compound  case  functional  remark  Si–C distance (attacked atom to leaving atom) [Å]  distance between the attacked Si and the attacking H of the molecule [Å]  internuclear distance r between the attacking and transferred H atoms of the molecule [Å]  C···H distance (leaving atom to transferred atom) [Å]
organosilicate glass (SiCOH) with 25% of the bridging O atoms replaced by CH2 (Si32C16O48H32 supercell)  reaction Si-C + H2 → Si-H + H-C of one molecule with one Si-C bond, at one 1.87 Å bond picked as typical, with the attacked Si bonded to 1 O and 3 C, and the leaving C to 2 H and 2 Si at angles of 109°, 110° and 116° to the bond, with the molecule beside it, before it reacts  r2SCAN+rVV10  the glass is a bond-switching model  1.87  5.67  0.74  4.88